Computed values

With HSE, we obtain for copper sulfate (CuSO4) in I-4 (remark: doubtful: the cells may be in different spin or electronic states, so their differences needn't come from the stated change) a theoretical band gap of 3.7 eV.